Calculated properties

wurtzite gallium mononitride (P63mc, hexagonal), Sc-vacancy pair (Sc_{Ga}–V_{N}), charge -1, spin 1, about Cs symmetry, nucleus: N with 4 Ga at 1.92 to 2.00 Å, 3.64 Å from the atom with the most spin, mean of 4 alike
functional: r2SCAN on HSE06 geometries
remark: the ground state is unsure
¹⁴N nuclear quadrupole coupling constant: -0.19 MHz
Voronoi spin population of the atom: 0.075 electrons

2H-aluminium nitride, Mg-Zn pair (Mg_{Al}–Zn_{Al}), charge -1, spin 1/2, about Cs symmetry, nucleus: N with 2 Al at 1.86 Å, 1 Mg at 2.05 Å and 1 Zn at 2.11 Å, with the most spin
functional: r2SCAN on HSE06 geometries
¹⁴N nuclear quadrupole coupling constant: 5.24 MHz
Voronoi spin population of the atom: 0.573 electrons